In4ISe2S (Cm), at 1 GPa
functional: rev-vdW-DF2
density of states within about 0.2 eV of the Fermi level: 0.463 states/eV per atom

Cu6SnSi (#25)
functional: DFT (PBEsol)
lattice constant a: 4.137 Å
lattice constant b: 5.472 Å
lattice constant c: 4.506 Å
density: 8.597 g/cm³
mean distance to the nearest neighbour: 2.531 Å
shortest distance from Cu to its first shell of neighbours: 2.489 Å

GeSi2 (C2/m), +3% uniaxial strain along [100]
functional: DFT (PBE)
volume: 22 Å³ per atom

RbBiF4 (#166)
functional: r2SCAN meta-GGA
lowest optical phonon at the zone centre (negative if imaginary): 52.94 cm⁻¹

Ge2PbC3, atomically thin sheet, biaxially strained in plane by +4.8%
functional: r2SCAN meta-GGA
density of states within about 0.2 eV of the Fermi level: 0.143 states/eV per atom

Ba2MnVSb4 (#119), biaxial ε∥ = -1.5%, (001) plane
functional: DFT (PBEsol)
remark: not the ground state; doubtful
density of states within about 0.2 eV of the Fermi level: 0.515 states/eV per atom
spin polarisation near the Fermi level: -35.00 %
largest spin moment on one atom: 3.504 μB
energy relative to the unstrained cell: -43.52 meV/atom
mean in-plane stress, positive in tension: -0.358 GPa

Ni3Cu3Sn2 (R-3m)
functional: DFT-LDA
density of states within about 0.2 eV of the Fermi level: 0.457 states/eV per atom

V2WTa2C5 (R-3m)
functional: r2SCAN+rVV10
calculated band gap: 0.0 eV

IrRuCl6, atomically thin sheet, uniaxial Δa/a0 = +2%, with a the shortest lattice vector
functional: PW91
net magnetic moment: 0.1 μB per atom

gamma-triphosphorus pentanitride (#44), -2.4% [001] uniaxial strain
functional: DFT (PBEsol)
calculated smallest direct gap: 3.143 eV

Mg3Cd3Zn2S8 (#12), under an applied pressure of 4.5 GPa
functional: DFT (PBE)
volume: 18 Å³ per atom

PdPtSi (#189)
functional: r2SCAN meta-GGA
density of states within about 0.2 eV of the Fermi level: 0.175 states/eV per atom